1. PtZnAg2 [P4mm, No. 99]: PBEsol+SOC (remark: doubtful: it includes the strain energy of another functional's geometry) formation enthalpy -0.2 eV per atom
2. Au3TaSeTe3 [R3m, No. 160]: MACE-MPA-0 (machine-learned potential) formation enthalpy -0.3 eV per atom
3. Ti3Mo3Ge2Si [P-62m, No. 189]: HSE06 formation enthalpy -0.6 eV per atom
4. CdSiPSb [I212121, No. 24]: LDA formation enthalpy 0.0 eV per atom